{"compound": "F-modified Ge(100) (1.6 F atoms/nm² added to the clean p(2×2) buckled-dimer surface)", "system": "recoil ejection of GeF from the surface, one run with GeF recoiling as a unit at an initial 5.713 eV along the outward normal, bound to the surface by 3 Ge–Ge bonds, its Ge starting 1.68 Å below the uppermost atom, 1.28 nm² supercell at 0 K", "method": "r2SCAN molecular dynamics", "pull-back force on GeF at 176.94 fs [eV/Å]": 0.51, "pull-back force on GeF at 225.97 fs [eV/Å]": 0.24}